DFT results

compound  symmetry  system  method  remark  result
tetragonal Ru2ZrSi2  #139  -  HSE06  -  density of electronic states g(E) within roughly 0.4 eV on either side of the Fermi level 0.287 states/eV per atom
tetragonal ordered Hf0.5Ti1.5P(1 0 0) surface  #107  d_slab = 5.4 Å  r2SCAN+SOC  -  density of electronic states g(E) within roughly 0.2 eV on either side of the Fermi level 1.286 states/eV per atom
tetragonal AgMg2Ca3  #123  neutral Ca-site vacancy (13-fold site), 24-site supercell  OFR2  -  density of electronic states g(E) within roughly 0.4 eV on either side of the Fermi level 0.749 states/eV per atom
orthorhombic ordered Cd0.5Zn0.5O(1 0 0) surface  #33  d_slab = 14.7 Å  PBEsol  -  valence band maximum below the vacuum level 5.64 eV
tetragonal Ga2Mo2Ti(1 0 1) surface  #127  d_slab = 9.1 Å  r2SCAN  doubtful: the cells may differ in a second way, such as a distortion that only some of them made, so their differences needn't come from the stated change  electron work function 3.95 eV
monoclinic ordered TaWS3.5Se0.5  #8  2D sheet, 2 monolayers  r2SCAN+D3(BJ)  -  average nearest-neighbor distance 2.434 angstrom; out-of-plane distance between the outermost atoms 9.523 angstrom; average interlayer spacing 6.198 angstrom
orthorhombic PtCoFe6  #47  Ru at the Co position, site fraction 1/4  r2SCAN  -  substitution energy 0.57 eV
tetragonal Sn2SiGe3  #119  neutral antisite Ge on the Sn sublattice, vs. pure elements, 30 atoms/cell  revTPSS  doubtful: it includes the strain energy of another functional's geometry  E_form -0.08 eV